DFT results

- rutile iridium oxide, strained +3.38% in shear between [100] and [001]: r²SCAN+SOC electronic DOS in a window of about ±0.2 eV centered on the Fermi energy 0.457 states/eV per atom, strain energy 4.384 meV/atom, τ 3.901 GPa